First-principles data

Task: estimate the DFT-LDA result for LiTaIrAl in F-43m (remark: doubtful: it includes the strain energy of another functional's geometry).
Answer: formation energy from the elements -0.69 eV atom⁻¹